{"compound": "SmBiO2Br2", "space_group": "P4mm, no. 99", "system": "superlattice with a 1 + 1 repeat", "method": "rev-vdW-DF2", "DOS spin polarization near EF [%]": 98.02, "maximum local spin moment [μ_B]": 5.037}
{"compound": "BaPt2Cu2Au", "space_group": "Cccm, no. 66", "method": "r2SCAN meta-GGA", "formation energy [eV/atom]": -0.38}